Relaxed structures from a DFT study of Mo(PF3)6 adsorbed on Si-terminated tetragonal MoSi2(112) precovered with 3.6 CH3 per nm²

They can include metastable forms and reference structures, such as a clean host or a free molecule. Learned potentials proposed many of the starting structures, and made any amorphous part.

A slab (C6H18Mo32Si80), relaxed in rev-vdW-DF2 with the first 64 atoms held:
136
Lattice="12.8556 0 0 -0.0108 12.8556 0 0 0 25" pbc="T T F"
Si 0.033 0.033 6
Si 6.461 0.033 6
Si 3.244 3.247 6
Si 9.672 3.247 6
Si 0.028 6.461 6
Si 6.456 6.461 6
Si 3.239 9.675 6
Si 9.667 9.675 6
Si 4.03 0.817 6.673
Si 10.458 0.817 6.673
Si 0.814 4.031 6.673
Si 7.242 4.031 6.673
Si 4.025 7.245 6.673
Si 10.453 7.245 6.673
Si 0.808 10.459 6.673
Si 7.236 10.459 6.673
Mo 1.63 1.631 7.321
Mo 8.058 1.631 7.321
Mo 4.841 4.845 7.321
Mo 11.269 4.845 7.321
Mo 1.624 8.059 7.321
Mo 8.052 8.059 7.321
Mo 4.836 11.273 7.321
Mo 11.263 11.273 7.321
Si 5.657 2.445 7.968
Si 12.085 2.445 7.968
Si 2.44 5.659 7.968
Si 8.868 5.659 7.968
Si 5.652 8.873 7.968
Si 12.079 8.873 7.968
Si 2.435 12.087 7.968
Si 8.863 12.087 7.968
Si 0.015 0.015 8.641
Si 6.443 0.015 8.641
Si 3.226 3.229 8.641
Si 9.654 3.229 8.641
Si 0.01 6.443 8.641
Si 6.438 6.443 8.641
Si 3.221 9.657 8.641
Si 9.649 9.657 8.641
Mo 4.042 0.829 9.289
Mo 10.47 0.829 9.289
Mo 0.826 4.043 9.289
Mo 7.253 4.043 9.289
Mo 4.037 7.257 9.289
Mo 10.465 7.257 9.289
Mo 0.82 10.471 9.289
Mo 7.248 10.471 9.289
Si 1.642 1.643 9.937
Si 8.069 1.643 9.937
Si 4.853 4.857 9.937
Si 11.281 4.857 9.937
Si 1.636 8.071 9.937
Si 8.064 8.071 9.937
Si 4.847 11.285 9.937
Si 11.275 11.285 9.937
Si 5.639 2.427 10.609
Si 12.066 2.427 10.609
Si 2.422 5.641 10.609
Si 8.85 5.641 10.609
Si 5.633 8.855 10.609
Si 12.061 8.855 10.609
Si 2.417 12.069 10.609
Si 8.845 12.069 10.609
Mo 0.011 0.023 11.256
Mo 6.451 0.012 11.256
Mo 3.223 3.229 11.251
Mo 9.662 3.225 11.256
Mo 0.01 6.44 11.251
Mo 6.432 6.44 11.253
Mo 3.218 9.652 11.253
Mo 9.646 9.665 11.256
Si 10.454 0.813 11.844
Si 0.808 4.026 11.844
Si 4.026 0.811 11.869
Si 7.232 4.03 11.87
Si 4.021 7.24 11.869
Si 10.446 7.241 11.869
Si 0.807 10.45 11.87
Si 7.233 10.456 11.868
Si 1.644 1.62 12.746
Si 8.048 1.645 12.747
Si 11.258 4.859 12.746
Si 11.278 11.264 12.747
Si 4.846 4.853 12.775
Si 1.632 8.064 12.774
Si 8.054 8.065 12.761
Si 4.842 11.274 12.761
Mo 5.631 2.417 13.125
Mo 8.835 5.637 13.122
Mo 5.626 8.847 13.126
Mo 12.052 8.847 13.125
Mo 2.414 12.053 13.122
Mo 12.047 2.407 13.186
Mo 2.408 5.627 13.157
Mo 8.828 12.052 13.176
Si 0.07 0.001 13.846
Si 6.451 0.038 13.841
Si 3.282 3.215 13.842
Si 9.639 3.284 13.846
Si -0.004 6.497 13.842
Si 6.467 6.471 13.846
Si 3.248 9.687 13.845
Si 9.673 9.663 13.841
Si 10.407 0.768 14.3
Si 0.799 4.013 14.294
Si 4.018 0.729 14.485
Si 7.188 3.998 14.482
Si 3.996 7.222 14.473
Si 10.371 7.227 14.485
Si 0.773 10.408 14.482
Si 7.179 10.393 14.494
C 3.979 0.734 16.389
C 7.165 3.965 16.385
C 3.947 7.172 16.376
C 10.374 7.189 16.389
C 0.743 10.383 16.386
C 7.183 10.398 16.398
H 2.973 1.023 16.731
H 7.419 2.951 16.734
H 6.15 4.204 16.742
H 4.22 6.163 16.723
H 10.651 6.178 16.731
H 2.924 7.384 16.723
H 0.996 9.371 16.741
H 12.583 10.626 16.737
H 4.719 1.43 16.811
H 7.878 4.684 16.814
H 9.36 7.409 16.759
H 4.64 7.906 16.814
H 11.08 7.919 16.811
H 7.416 9.384 16.763
H 6.178 10.665 16.761
H 1.455 11.105 16.813
H 7.917 11.109 16.805
H 4.176 12.572 16.759

A slab (C6H18Mo32Si80), relaxed in rev-vdW-DF2 with the first 64 atoms held:
136
Lattice="12.8556 0 0 -0.0108 12.8556 0 0 0 25" pbc="T T F"
Si 0.033 0.033 6
Si 6.461 0.033 6
Si 3.244 3.247 6
Si 9.672 3.247 6
Si 0.028 6.461 6
Si 6.456 6.461 6
Si 3.239 9.675 6
Si 9.667 9.675 6
Si 4.03 0.817 6.673
Si 10.458 0.817 6.673
Si 0.814 4.031 6.673
Si 7.242 4.031 6.673
Si 4.025 7.245 6.673
Si 10.453 7.245 6.673
Si 0.808 10.459 6.673
Si 7.236 10.459 6.673
Mo 1.63 1.631 7.321
Mo 8.058 1.631 7.321
Mo 4.841 4.845 7.321
Mo 11.269 4.845 7.321
Mo 1.624 8.059 7.321
Mo 8.052 8.059 7.321
Mo 4.836 11.273 7.321
Mo 11.263 11.273 7.321
Si 5.657 2.445 7.968
Si 12.085 2.445 7.968
Si 2.44 5.659 7.968
Si 8.868 5.659 7.968
Si 5.652 8.873 7.968
Si 12.079 8.873 7.968
Si 2.435 12.087 7.968
Si 8.863 12.087 7.968
Si 0.015 0.015 8.641
Si 6.443 0.015 8.641
Si 3.226 3.229 8.641
Si 9.654 3.229 8.641
Si 0.01 6.443 8.641
Si 6.438 6.443 8.641
Si 3.221 9.657 8.641
Si 9.649 9.657 8.641
Mo 4.042 0.829 9.289
Mo 10.47 0.829 9.289
Mo 0.826 4.043 9.289
Mo 7.253 4.043 9.289
Mo 4.037 7.257 9.289
Mo 10.465 7.257 9.289
Mo 0.82 10.471 9.289
Mo 7.248 10.471 9.289
Si 1.642 1.643 9.937
Si 8.069 1.643 9.937
Si 4.853 4.857 9.937
Si 11.281 4.857 9.937
Si 1.636 8.071 9.937
Si 8.064 8.071 9.937
Si 4.847 11.285 9.937
Si 11.275 11.285 9.937
Si 5.639 2.427 10.609
Si 12.066 2.427 10.609
Si 2.422 5.641 10.609
Si 8.85 5.641 10.609
Si 5.633 8.855 10.609
Si 12.061 8.855 10.609
Si 2.417 12.069 10.609
Si 8.845 12.069 10.609
Mo 0.022 0.008 11.255
Mo 6.442 0.015 11.252
Mo 3.227 3.228 11.252
Mo 9.648 3.235 11.255
Mo 0.009 6.443 11.252
Mo 6.444 6.436 11.255
Mo 3.214 9.663 11.255
Mo 9.649 9.656 11.252
Si 4.025 0.812 11.847
Si 10.447 7.24 11.847
Si 10.451 0.81 11.867
Si 0.811 4.028 11.871
Si 7.237 4.027 11.867
Si 4.018 7.238 11.867
Si 0.804 10.455 11.867
Si 7.233 10.455 11.871
Si 1.619 1.642 12.738
Si 11.279 4.835 12.738
Si 8.042 8.069 12.738
Si 4.846 11.262 12.738
Si 8.064 1.639 12.776
Si 4.849 4.851 12.776
Si 1.631 8.067 12.776
Si 11.272 11.279 12.776
Mo 12.055 2.415 13.123
Mo 2.417 5.635 13.123
Mo 5.622 8.843 13.123
Mo 8.839 12.062 13.123
Mo 5.624 2.411 13.153
Mo 8.836 5.627 13.17
Mo 12.046 8.839 13.153
Mo 2.403 12.054 13.17
Si 0.025 0.044 13.843
Si 6.497 0.009 13.844
Si 9.685 3.236 13.844
Si 3.222 3.282 13.844
Si 0.064 6.437 13.844
Si 6.447 6.472 13.843
Si 3.252 9.664 13.844
Si 9.644 9.71 13.844
Si 4.001 0.786 14.296
Si 10.423 7.214 14.296
Si 10.417 0.768 14.483
Si 0.767 3.983 14.483
Si 7.202 3.981 14.484
Si 3.984 7.196 14.483
Si 0.769 10.409 14.484
Si 7.19 10.411 14.483
C 10.398 0.748 16.387
C 0.74 3.954 16.386
C 7.173 3.953 16.387
C 3.965 7.176 16.387
C 0.74 10.38 16.387
C 7.161 10.383 16.386
H 9.386 0.997 16.745
H 0.987 2.94 16.736
H 7.414 2.937 16.739
H 6.159 4.2 16.739
H 12.581 4.202 16.737
H 4.212 6.164 16.744
H 2.952 7.425 16.745
H 0.982 9.365 16.738
H 7.409 9.368 16.737
H 6.147 10.63 16.737
H 12.582 10.627 16.74
H 10.634 12.591 16.744
H 11.117 1.465 16.811
H 1.456 4.67 16.815
H 7.892 4.668 16.811
H 4.683 7.893 16.811
H 1.46 11.095 16.811
H 7.877 11.098 16.815

A slab (C6H18Mo32Si80), relaxed in rev-vdW-DF2 with the first 64 atoms held:
136
Lattice="12.8556 0 0 -0.0108 12.8556 0 0 0 25" pbc="T T F"
Si 0.033 0.033 6
Si 6.461 0.033 6
Si 3.244 3.247 6
Si 9.672 3.247 6
Si 0.028 6.461 6
Si 6.456 6.461 6
Si 3.239 9.675 6
Si 9.667 9.675 6
Si 4.03 0.817 6.673
Si 10.458 0.817 6.673
Si 0.814 4.031 6.673
Si 7.242 4.031 6.673
Si 4.025 7.245 6.673
Si 10.453 7.245 6.673
Si 0.808 10.459 6.673
Si 7.236 10.459 6.673
Mo 1.63 1.631 7.321
Mo 8.058 1.631 7.321
Mo 4.841 4.845 7.321
Mo 11.269 4.845 7.321
Mo 1.624 8.059 7.321
Mo 8.052 8.059 7.321
Mo 4.836 11.273 7.321
Mo 11.263 11.273 7.321
Si 5.657 2.445 7.968
Si 12.085 2.445 7.968
Si 2.44 5.659 7.968
Si 8.868 5.659 7.968
Si 5.652 8.873 7.968
Si 12.079 8.873 7.968
Si 2.435 12.087 7.968
Si 8.863 12.087 7.968
Si 0.015 0.015 8.641
Si 6.443 0.015 8.641
Si 3.226 3.229 8.641
Si 9.654 3.229 8.641
Si 0.01 6.443 8.641
Si 6.438 6.443 8.641
Si 3.221 9.657 8.641
Si 9.649 9.657 8.641
Mo 4.042 0.829 9.289
Mo 10.47 0.829 9.289
Mo 0.826 4.043 9.289
Mo 7.253 4.043 9.289
Mo 4.037 7.257 9.289
Mo 10.465 7.257 9.289
Mo 0.82 10.471 9.289
Mo 7.248 10.471 9.289
Si 1.642 1.643 9.937
Si 8.069 1.643 9.937
Si 4.853 4.857 9.937
Si 11.281 4.857 9.937
Si 1.636 8.071 9.937
Si 8.064 8.071 9.937
Si 4.847 11.285 9.937
Si 11.275 11.285 9.937
Si 5.639 2.427 10.609
Si 12.066 2.427 10.609
Si 2.422 5.641 10.609
Si 8.85 5.641 10.609
Si 5.633 8.855 10.609
Si 12.061 8.855 10.609
Si 2.417 12.069 10.609
Si 8.845 12.069 10.609
Mo 0.01 0.012 11.253
Mo 6.442 0.022 11.253
Mo 3.234 3.224 11.255
Mo 9.652 3.227 11.252
Mo 0.004 6.44 11.253
Mo 6.437 6.45 11.253
Mo 3.229 9.652 11.255
Mo 9.646 9.655 11.252
Si 7.237 4.023 11.846
Si 7.231 10.451 11.846
Si 4.023 0.817 11.868
Si 10.457 0.81 11.869
Si 0.806 4.027 11.87
Si 4.018 7.244 11.868
Si 10.451 7.238 11.87
Si 0.801 10.454 11.87
Si 8.072 1.622 12.747
Si 4.831 4.86 12.746
Si 8.068 8.048 12.747
Si 4.827 11.287 12.745
Si 1.635 1.635 12.768
Si 11.277 4.848 12.771
Si 1.628 8.064 12.767
Si 11.271 11.277 12.771
Mo 12.063 2.415 13.124
Mo 2.411 5.632 13.124
Mo 12.057 8.844 13.125
Mo 2.406 12.059 13.124
Mo 5.621 2.416 13.168
Mo 8.836 5.621 13.151
Mo 5.617 8.843 13.168
Mo 8.829 12.05 13.151
Si 0.049 0.037 13.845
Si 6.441 0.045 13.841
Si 9.708 3.224 13.844
Si 3.241 3.252 13.842
Si 0.045 6.463 13.846
Si 6.434 6.474 13.842
Si 3.233 9.682 13.843
Si 9.703 9.65 13.844
Si 7.209 3.998 14.297
Si 7.214 10.416 14.297
Si 3.979 0.745 14.492
Si 10.446 0.765 14.476
Si 0.801 3.956 14.482
Si 3.958 7.189 14.491
Si 10.451 7.182 14.476
Si 0.781 10.398 14.483
C 3.976 0.737 16.395
C 10.389 0.731 16.378
C 0.77 3.948 16.387
C 3.961 7.171 16.394
C 10.391 7.151 16.378
C 0.756 10.391 16.388
H 9.372 0.983 16.717
H 0.98 2.929 16.75
H 12.621 4.234 16.738
H 10.614 6.133 16.734
H 4.233 6.162 16.744
H 9.377 7.415 16.716
H 12.598 10.64 16.74
H 10.614 12.571 16.733
H 2.969 0.998 16.756
H 4.705 1.449 16.806
H 11.104 1.444 16.814
H 1.512 4.642 16.811
H 2.947 7.397 16.76
H 4.669 7.902 16.808
H 11.114 7.855 16.814
H 1.003 9.381 16.752
H 1.472 11.112 16.808
H 4.205 12.578 16.753

A slab (C6H18Mo32Si80), relaxed in rev-vdW-DF2 with the first 64 atoms held:
136
Lattice="12.8556 0 0 -0.0108 12.8556 0 0 0 25" pbc="T T F"
Si 0.033 0.033 6
Si 6.461 0.033 6
Si 3.244 3.247 6
Si 9.672 3.247 6
Si 0.028 6.461 6
Si 6.456 6.461 6
Si 3.239 9.675 6
Si 9.667 9.675 6
Si 4.03 0.817 6.673
Si 10.458 0.817 6.673
Si 0.814 4.031 6.673
Si 7.242 4.031 6.673
Si 4.025 7.245 6.673
Si 10.453 7.245 6.673
Si 0.808 10.459 6.673
Si 7.236 10.459 6.673
Mo 1.63 1.631 7.321
Mo 8.058 1.631 7.321
Mo 4.841 4.845 7.321
Mo 11.269 4.845 7.321
Mo 1.624 8.059 7.321
Mo 8.052 8.059 7.321
Mo 4.836 11.273 7.321
Mo 11.263 11.273 7.321
Si 5.657 2.445 7.968
Si 12.085 2.445 7.968
Si 2.44 5.659 7.968
Si 8.868 5.659 7.968
Si 5.652 8.873 7.968
Si 12.079 8.873 7.968
Si 2.435 12.087 7.968
Si 8.863 12.087 7.968
Si 0.015 0.015 8.641
Si 6.443 0.015 8.641
Si 3.226 3.229 8.641
Si 9.654 3.229 8.641
Si 0.01 6.443 8.641
Si 6.438 6.443 8.641
Si 3.221 9.657 8.641
Si 9.649 9.657 8.641
Mo 4.042 0.829 9.289
Mo 10.47 0.829 9.289
Mo 0.826 4.043 9.289
Mo 7.253 4.043 9.289
Mo 4.037 7.257 9.289
Mo 10.465 7.257 9.289
Mo 0.82 10.471 9.289
Mo 7.248 10.471 9.289
Si 1.642 1.643 9.937
Si 8.069 1.643 9.937
Si 4.853 4.857 9.937
Si 11.281 4.857 9.937
Si 1.636 8.071 9.937
Si 8.064 8.071 9.937
Si 4.847 11.285 9.937
Si 11.275 11.285 9.937
Si 5.639 2.427 10.609
Si 12.066 2.427 10.609
Si 2.422 5.641 10.609
Si 8.85 5.641 10.609
Si 5.633 8.855 10.609
Si 12.061 8.855 10.609
Si 2.417 12.069 10.609
Si 8.845 12.069 10.609
Mo 0.022 0.015 11.253
Mo 6.45 0.015 11.253
Mo 3.224 3.227 11.252
Mo 9.652 3.227 11.252
Mo 0.007 6.438 11.253
Mo 6.434 6.438 11.253
Mo 3.216 9.665 11.255
Mo 9.644 9.665 11.255
Si 4.022 0.812 11.846
Si 10.45 0.812 11.846
Si 0.807 4.03 11.87
Si 7.234 4.029 11.87
Si 4.021 7.237 11.87
Si 10.448 7.237 11.87
Si 0.807 10.452 11.868
Si 7.236 10.452 11.868
Si 1.619 1.646 12.747
Si 8.047 1.646 12.747
Si 4.85 11.264 12.746
Si 11.278 11.263 12.745
Si 4.845 4.853 12.771
Si 11.272 4.853 12.771
Si 1.629 8.063 12.767
Si 8.057 8.064 12.768
Mo 2.411 5.637 13.125
Mo 8.839 5.637 13.125
Mo 5.624 8.844 13.124
Mo 12.052 8.843 13.124
Mo 5.62 2.412 13.151
Mo 12.047 2.412 13.151
Mo 2.405 12.052 13.168
Mo 8.833 12.051 13.168
Si 0.045 0.012 13.841
Si 6.473 0.012 13.842
Si 3.221 3.283 13.844
Si 9.648 3.283 13.844
Si 0.03 6.477 13.845
Si 6.458 6.478 13.845
Si 3.245 9.67 13.843
Si 9.673 9.671 13.843
Si 3.992 0.791 14.297
Si 10.419 0.79 14.297
Si 0.755 4.025 14.476
Si 7.183 4.025 14.476
Si 3.957 7.225 14.483
Si 10.383 7.226 14.483
Si 0.744 10.4 14.491
Si 7.17 10.401 14.491
C 0.723 3.965 16.378
C 7.151 3.966 16.378
C 3.951 7.196 16.387
C 10.377 7.195 16.387
C 0.732 10.4 16.395
C 7.157 10.396 16.394
H 0.99 2.951 16.716
H 7.41 2.951 16.716
H 6.134 4.195 16.733
H 12.56 4.186 16.734
H 4.227 6.188 16.737
H 10.652 6.188 16.737
H 6.144 10.646 16.75
H 12.576 10.651 16.75
H 1.426 4.69 16.814
H 7.859 4.686 16.813
H 2.935 7.415 16.753
H 9.36 7.415 16.752
H 4.654 7.929 16.81
H 11.079 7.929 16.811
H 0.98 9.389 16.758
H 7.404 9.385 16.755
H 1.452 11.12 16.808
H 7.875 11.117 16.81

A slab (C6F18H18Mo33P6Si80), relaxed in rev-vdW-DF2 with the first 64 atoms held:
161
Lattice="12.8556 0 0 -0.0108 12.8556 0 0 0 30" pbc="T T F"
Si 0.033 0.033 6
Si 6.461 0.033 6
Si 3.244 3.247 6
Si 9.672 3.247 6
Si 0.028 6.461 6
Si 6.456 6.461 6
Si 3.239 9.675 6
Si 9.667 9.675 6
Si 4.03 0.817 6.673
Si 10.458 0.817 6.673
Si 0.814 4.031 6.673
Si 7.242 4.031 6.673
Si 4.025 7.245 6.673
Si 10.453 7.245 6.673
Si 0.808 10.459 6.673
Si 7.236 10.459 6.673
Mo 1.63 1.631 7.321
Mo 8.058 1.631 7.321
Mo 4.841 4.845 7.321
Mo 11.269 4.845 7.321
Mo 1.624 8.059 7.321
Mo 8.052 8.059 7.321
Mo 4.836 11.273 7.321
Mo 11.263 11.273 7.321
Si 5.657 2.445 7.968
Si 12.085 2.445 7.968
Si 2.44 5.659 7.968
Si 8.868 5.659 7.968
Si 5.652 8.873 7.968
Si 12.079 8.873 7.968
Si 2.435 12.087 7.968
Si 8.863 12.087 7.968
Si 0.015 0.015 8.641
Si 6.443 0.015 8.641
Si 3.226 3.229 8.641
Si 9.654 3.229 8.641
Si 0.01 6.443 8.641
Si 6.438 6.443 8.641
Si 3.221 9.657 8.641
Si 9.649 9.657 8.641
Mo 4.042 0.829 9.289
Mo 10.47 0.829 9.289
Mo 0.826 4.043 9.289
Mo 7.253 4.043 9.289
Mo 4.037 7.257 9.289
Mo 10.465 7.257 9.289
Mo 0.82 10.471 9.289
Mo 7.248 10.471 9.289
Si 1.642 1.643 9.937
Si 8.069 1.643 9.937
Si 4.853 4.857 9.937
Si 11.281 4.857 9.937
Si 1.636 8.071 9.937
Si 8.064 8.071 9.937
Si 4.847 11.285 9.937
Si 11.275 11.285 9.937
Si 5.639 2.427 10.609
Si 12.066 2.427 10.609
Si 2.422 5.641 10.609
Si 8.85 5.641 10.609
Si 5.633 8.855 10.609
Si 12.061 8.855 10.609
Si 2.417 12.069 10.609
Si 8.845 12.069 10.609
Mo 9.655 3.228 11.246
Mo 0.013 0.017 11.252
Mo 6.448 0.019 11.261
Mo 3.231 3.225 11.254
Mo 0.004 6.437 11.254
Mo 6.439 6.441 11.251
Mo 3.219 9.655 11.254
Mo 9.645 9.662 11.253
Si 7.237 4.026 11.843
Si 4.022 0.815 11.869
Si 10.453 0.813 11.851
Si 0.803 4.027 11.869
Si 4.019 7.243 11.872
Si 10.449 7.235 11.869
Si 0.807 10.454 11.873
Si 7.234 10.452 11.868
Si 8.057 1.628 12.724
Si 4.829 4.859 12.739
Si 11.278 11.26 12.736
Si 1.639 1.637 12.775
Si 11.278 4.853 12.79
Si 1.628 8.062 12.762
Si 8.06 8.068 12.774
Si 4.841 11.276 12.767
Mo 2.41 5.633 13.124
Mo 8.834 5.631 13.149
Mo 5.623 8.849 13.124
Mo 12.054 8.843 13.123
Mo 2.413 12.058 13.125
Mo 5.619 2.412 13.163
Mo 12.056 2.41 13.151
Mo 8.831 12.048 13.17
Si 0.076 0.009 13.846
Si 6.452 0.015 13.846
Si 9.674 3.244 13.838
Si 3.248 3.251 13.841
Si 0.042 6.471 13.848
Si 6.436 6.499 13.846
Si 3.25 9.682 13.848
Si 9.679 9.67 13.839
Si 10.457 0.749 14.308
Si 7.19 4.013 14.287
Si 4.012 0.719 14.495
Si 0.822 3.962 14.48
Si 3.971 7.211 14.482
Si 10.409 7.226 14.481
Si 0.79 10.388 14.482
Si 7.185 10.389 14.491
C 3.944 0.758 16.398
C 0.794 3.962 16.384
C 3.96 7.164 16.387
C 10.398 7.234 16.386
C 7.205 10.307 16.392
C 0.75 10.38 16.386
H 2.905 0.944 16.715
H 12.689 4.373 16.73
H 4.154 6.133 16.723
H 7.346 9.258 16.698
H 12.595 10.656 16.73
F 7.403 1.447 16.837
H 4.594 1.541 16.814
H 0.882 2.93 16.761
H 1.612 4.572 16.794
H 10.721 6.251 16.759
H 9.376 7.42 16.751
H 2.962 7.458 16.752
H 4.715 7.838 16.819
H 11.073 8.008 16.78
H 0.968 9.363 16.75
H 6.234 10.648 16.787
H 8.009 10.92 16.823
H 1.481 11.082 16.814
H 4.24 12.633 16.799
F 9.991 3.732 17.125
F 5.729 3.939 17.492
F 7.534 5.498 17.532
F 8.975 0.188 18.103
P 7.759 1.167 18.347
P 6.818 4.476 18.501
F 6.658 0.07 18.633
F 11.182 2.304 18.605
P 10.067 3.417 18.672
F 10.999 4.625 19.086
F 5.899 5.52 19.256
Mo 8.063 2.973 19.84
F 4.724 2.288 19.997
F 8.724 6.226 20.657
P 6.02 2.401 20.892
F 9.024 12.841 21.243
P 8.542 4.788 21.285
P 9.18 1.553 21.363
F 10.749 1.616 21.516
F 5.898 1.003 21.617
F 5.412 3.294 22.039
F 9.883 4.751 22.118
F 7.57 5.184 22.458
F 8.814 1.682 22.895

A slab (C6F18H18Mo33P6Si80), relaxed in rev-vdW-DF2 with the first 64 atoms held:
161
Lattice="12.8556 0 0 -0.0108 12.8556 0 0 0 30" pbc="T T F"
Si 0.033 0.033 6
Si 6.461 0.033 6
Si 3.244 3.247 6
Si 9.672 3.247 6
Si 0.028 6.461 6
Si 6.456 6.461 6
Si 3.239 9.675 6
Si 9.667 9.675 6
Si 4.03 0.817 6.673
Si 10.458 0.817 6.673
Si 0.814 4.031 6.673
Si 7.242 4.031 6.673
Si 4.025 7.245 6.673
Si 10.453 7.245 6.673
Si 0.808 10.459 6.673
Si 7.236 10.459 6.673
Mo 1.63 1.631 7.321
Mo 8.058 1.631 7.321
Mo 4.841 4.845 7.321
Mo 11.269 4.845 7.321
Mo 1.624 8.059 7.321
Mo 8.052 8.059 7.321
Mo 4.836 11.273 7.321
Mo 11.263 11.273 7.321
Si 5.657 2.445 7.968
Si 12.085 2.445 7.968
Si 2.44 5.659 7.968
Si 8.868 5.659 7.968
Si 5.652 8.873 7.968
Si 12.079 8.873 7.968
Si 2.435 12.087 7.968
Si 8.863 12.087 7.968
Si 0.015 0.015 8.641
Si 6.443 0.015 8.641
Si 3.226 3.229 8.641
Si 9.654 3.229 8.641
Si 0.01 6.443 8.641
Si 6.438 6.443 8.641
Si 3.221 9.657 8.641
Si 9.649 9.657 8.641
Mo 4.042 0.829 9.289
Mo 10.47 0.829 9.289
Mo 0.826 4.043 9.289
Mo 7.253 4.043 9.289
Mo 4.037 7.257 9.289
Mo 10.465 7.257 9.289
Mo 0.82 10.471 9.289
Mo 7.248 10.471 9.289
Si 1.642 1.643 9.937
Si 8.069 1.643 9.937
Si 4.853 4.857 9.937
Si 11.281 4.857 9.937
Si 1.636 8.071 9.937
Si 8.064 8.071 9.937
Si 4.847 11.285 9.937
Si 11.275 11.285 9.937
Si 5.639 2.427 10.609
Si 12.066 2.427 10.609
Si 2.422 5.641 10.609
Si 8.85 5.641 10.609
Si 5.633 8.855 10.609
Si 12.061 8.855 10.609
Si 2.417 12.069 10.609
Si 8.845 12.069 10.609
Mo 0.024 0.012 11.255
Mo 6.439 0.023 11.257
Mo 3.234 3.225 11.257
Mo 9.652 3.229 11.253
Mo 0.004 6.44 11.253
Mo 6.437 6.441 11.252
Mo 3.219 9.665 11.256
Mo 9.645 9.652 11.253
Si 4.027 0.813 11.846
Si 7.237 4.027 11.838
Si 10.454 0.811 11.869
Si 0.804 4.029 11.871
Si 4.019 7.241 11.869
Si 10.449 7.24 11.869
Si 7.234 10.45 11.871
Si 0.805 10.456 11.868
Si 1.621 1.646 12.745
Si 8.071 1.62 12.748
Si 4.829 4.859 12.747
Si 4.849 11.264 12.744
Si 11.273 4.852 12.778
Si 1.627 8.066 12.763
Si 8.059 8.063 12.772
Si 11.271 11.276 12.762
Mo 12.06 2.415 13.127
Mo 2.406 5.638 13.121
Mo 5.623 8.847 13.128
Mo 12.054 8.848 13.125
Mo 8.841 12.053 13.121
Mo 5.619 2.408 13.181
Mo 8.837 5.629 13.156
Mo 2.402 12.052 13.177
Si 0.03 0.037 13.839
Si 6.495 0.004 13.846
Si 9.711 3.211 13.845
Si 3.211 3.286 13.847
Si 0.037 6.473 13.846
Si 6.422 6.499 13.845
Si 3.246 9.666 13.84
Si 9.673 9.69 13.845
Si 3.976 0.774 14.303
Si 7.23 4.016 14.275
Si 10.461 0.71 14.482
Si 0.756 4.002 14.485
Si 3.931 7.234 14.484
Si 10.412 7.236 14.473
Si 0.753 10.391 14.495
Si 7.194 10.415 14.487
C 10.434 0.661 16.385
C 0.729 3.97 16.39
C 3.889 7.195 16.387
C 10.391 7.211 16.376
C 0.756 10.395 16.4
C 7.169 10.391 16.393
H 9.424 0.915 16.742
H 0.963 2.952 16.741
H 12.572 4.228 16.741
H 4.13 6.178 16.733
H 10.704 6.217 16.731
H 2.869 7.438 16.726
H 9.369 7.399 16.738
H 7.435 9.382 16.746
H 6.151 10.62 16.748
H 10.654 12.491 16.715
H 11.164 1.354 16.828
H 1.452 4.677 16.822
H 4.597 7.91 16.831
H 11.069 7.971 16.792
H 0.995 9.382 16.764
H 12.604 10.654 16.763
H 1.484 11.11 16.809
H 7.874 11.12 16.82
F 7.008 2.008 17.085
F 5.259 3.644 17.187
F 9.496 3.798 17.346
F 7.006 6.153 17.438
P 6.182 2.814 18.16
F 5.139 1.677 18.511
P 9.398 3.821 18.922
P 7.001 6.013 19.013
F 10.418 2.653 19.221
F 10.389 5.025 19.175
F 5.701 6.864 19.299
F 8.06 7.142 19.323
F 8.091 0.567 19.784
Mo 7.282 3.87 19.97
F 3.885 4.275 20.103
P 7.698 1.698 20.816
P 5.165 4.091 21.011
F 6.592 0.897 21.601
F 8.888 1.481 21.831
P 8.25 4.775 21.927
F 4.599 2.97 21.96
F 4.924 5.325 21.966
F 9.801 4.64 22.187
F 8.106 6.31 22.26
F 7.755 4.211 23.318
